Simulation summary

crystal  space group  functional  result
arsenopyrite-type FeAsTe  -  HSE  calculated band gap 1.54 eV
BiSnGeO5  I41  r²SCAN+rVV10  net moment 0.00 μB per atom
Re-Ru-Os-Ir compound Re2Ru3Os2Ir5  Amm2  r²SCAN  volume 14.0 Å³ per atom
Ni2CoMoO6  Pc  r²SCAN+U  density 5.45 g/cm³; energy above competing phases 66 meV/atom